First-principles data

With GGA-PBEsol, we obtain for Sn substituting for Si in BeAg2SiS4 (space group I-4) (1 in 5) a calculated largest spacing between adjacent energy levels near the Fermi level of 1.673 eV and a calculated HOMO-LUMO gap of 1.673 eV.
Calculations on KGeF2I (space group P2_1/m) with GGA-PBEsol yield a formation energy from the elements of -1.95 eV/atom.
With r²SCAN+rVV10, we obtain for a neutral chromium-on-boron antisite defect (Cr_B) (site 2 of 3) in CrB2 (space group P6_3/mmc) (48-atom supercell, Cr-rich conditions) an E_f of 5.53 eV.
Calculations on CaMgAuAl (space group C2/m) with MACE-MPA-0 (machine-learned potential) yield a formation energy from the elements of -0.54 eV/atom.
With r²SCAN, we obtain for Hf3Co2Cu2Au (space group Ama2) a formation energy from the elements of -0.28 eV/atom.
Calculations on a (100)-oriented CaCo2As2 surface (space group P4/nmm) (slab thickness = 8.1 Å) with LDA yield a calculated energy gap of 0.00 eV.
Calculations on a neutral copper-on-calcium antisite defect (Cu_Ca) (16-fold site) in Ca3Pt7Cu2 (space group C2/m) (36-atom host supercell) with r²SCAN yield a density of states N(E) averaged over approximately EF ± 0.4 eV of 0.515 states/eV per atom.
With r²SCAN, we obtain for Cs2CaSe2 (space group Ibam) a formation energy from the elements of -1.67 eV/atom.